Task: estimate the r2SCAN meta-GGA result for Au2CsPSe4 [I222, orthorhombic] (at 1.5 GPa).
Answer: calculated minimum vertical band gap 1.412 eV